Simulation summary

| compound | symmetry | system | functional | remark | result |
|---|---|---|---|---|---|
| ScZr2N3 | P-3m1 | (10-10) surface, 5.5 Å film | TM | - | density of electronic states g(E) within roughly 0.2 eV on either side of the Fermi level 0.553 states/eV per atom |
| Mn₂Fe₅Al(100) surface | I4/mmm | 5.8 Å thick | PBEsol | doubtful | density of electronic states g(E) within roughly 0.2 eV on either side of the Fermi level 1.232 states/eV per atom; spin polarisation near the Fermi level 3.85 %; largest single-site spin moment (m_max) 2.568 Bohr magnetons |